First-principles data

Within HSE06 ΔSCF on r2SCAN+rVV10 geometries, a surface N atom (bonded to 2 H and Si; level with the surface's top heavy atom; one of 4 alike) of α-cristobalite SiO2(101) with 4.9 NH2 per nm² (remark: its lab check passed, but had no case like this; one of several forms of this termination; the surface is metastable, as it has a lower form) is found to have a core-level N 1s binding energy (from the vacuum level, calibrated to one measured line) of 403.13 eV.

Within r2SCAN ΔSCF on r2SCAN+rVV10 geometries, a surface N atom (bonded to 3 H and Al; donating an H bond to N, donating an H bond to S; 0.1 Å above the adsorbate-free surface's top heavy atom) beside reacted H2S (split into SH (with no bond to the surface) and H (on N)) on AlN(10-10), with one NH2 on each top Al and one H on each top N (coverage 1.08 per nm²) (remark: its lab check passed, but had no case like this; other products may be lower) is found to have a core-level N 1s binding energy (from the vacuum level of the adsorbate-free surface, calibrated to one measured line) of 403.84 eV, a core-level N 1s binding-energy shift (relative to the substrate's own line) of 2.98 eV, an initial-state part of the N 1s shift (relative to the substrate's own line) of 1.76 eV and a final-state (screening) part of the N 1s shift (relative to the substrate's own line) of 1.22 eV.

Within PBEsol ΔSCF on r2SCAN+rVV10 geometries, an N atom (bonded to 3 H, and to Si of the surface; donating 2 H bonds to N) of intact adsorbed NH3 on clean β-Si3N4(0001) slab (areal coverage of 0.67 per square nanometer) (remark: its lab check passed, but had no case like this; the surface is metastable, as it has a lower form) is found to have a core-level N 1s binding energy (from the vacuum level of the adsorbate-free surface, calibrated to one measured line) of 406.28 eV and a core-level N 1s binding-energy shift (relative to the substrate's own line) of 3.47 eV.

An N atom (bonded to N) of intact adsorbed N2 on clean RuAl(110) (areal coverage of 1.00 per square nanometer) was studied in RPBE ΔSCF on r2SCAN+rVV10 geometries (remark: its lab check passed, but had no case like this), where its core-level N 1s binding energy (from the Fermi level, calibrated to one measured line) equals 398.50 eV.

Within r2SCAN ΔSCF on r2SCAN+rVV10 geometries, an N atom (bonded to 2 N, and to Ru of the surface) of intact adsorbed benzotriazole on adsorbate-free Ru(0001) (areal coverage of 0.99 per square nanometer) (remark: its lab check passed, but had no case like this) is found to have a core-level N 1s binding energy (from the Fermi level, calibrated to one measured line) of 399.21 eV.

An N atom (bonded to 3 H, and to Mo of the surface) of intact adsorbed NH3 on adsorbate-free Mo(110) (areal coverage of 0.89 per square nanometer) was studied in r2SCAN ΔSCF on r2SCAN+rVV10 geometries, where its core-level N 1s binding energy (from the Fermi level, calibrated to one measured line) equals 400.13 eV.

An N atom (bonded to 2 C and Sn) of intact adsorbed Sn(NMe2)4 on bare amorphous InGaZnO4 substrate (areal coverage of 0.86 per square nanometer) was studied in r2SCAN ΔSCF on r2SCAN+rVV10 geometries (remark: its lab check passed, but had no case like this; one small patch, and a learned potential made the glass), where its core-level N 1s binding energy (from the vacuum level of the adsorbate-free surface, calibrated to one measured line) equals 403.63 eV.

An N atom (in C6H18HfN3O3; bonded to 2 C and Hf, and to Hf of the surface; one of 2 alike) of the adsorbed product of the step O-Hf(NMe2)3* + O3 → O-Hf(NMe2)2(NMeCH2-OOOH)* (earlier: Hf(NMe2)4 binds at O-H and loses NMe2 as HNMe2) on hydroxylated m-HfO2(-111) with terminal and bridging OH coverages of 2.3 and 2.3 nm⁻² (areal coverage of 0.76 per square nanometer) was studied in PBEsol ΔSCF on r2SCAN+rVV10 geometries (remark: its lab check passed, but had no case like this; the product may have lower forms), where its core-level N 1s binding energy (from the vacuum level of the adsorbate-free surface, calibrated to one measured line) equals 403.22 eV.

Within HSE06 ΔSCF on r2SCAN+rVV10 geometries, a surface N atom (bonded to 3 H and Si; donating an H bond to Cl, donating an H bond to N; 0.1 Å below the adsorbate-free surface's top heavy atom) beside reacted Cl2 (split into Cl (on Si) and Cl (with no bond to the surface)) on (NH2 + H)/Si(100)-(2×1) (one pair per dimer, all NH2 on one side of the row) (areal coverage of 0.85 per square nanometer) (remark: other products may be lower) is found to have a core-level N 1s binding energy (from the vacuum level of the adsorbate-free surface, calibrated to one measured line) of 404.60 eV.